{"formula": "reaction WBr5(g) + 5/2 H2(g) → W(s) + 5 HBr(g)", "xc": "ωB97M(2) with measured sublimation enthalpies", "remark": "the same calculation in ωB97M-V missed its lab check", "change in enthalpy on reaction, ΔH, at 298 K [eV]": 0.66}